## CuZn3Ga (space group Cmcm), (100) surface, 6.4 Å film
LDA results
specific surface energy: 1.0 J m-2

## CsTlTeSe2 (space group C2/m), (010) surface, 10.7 Å film
vdW-DF3-opt2 results
remark: doubtful: it includes the strain energy of another functional's geometry
specific surface energy: 0.2 J m-2

## (1 0 0)-oriented Fr2SnI4 surface (space group I4/mmm), slab thickness = 9.2 Å
r2SCAN results
specific surface energy: 0.1 J m-2

## (0 0 1)-oriented Sc5Co2 surface (space group C2/c), slab thickness = 6.3 Å
PBEsol results
specific surface energy: 1.5 J m-2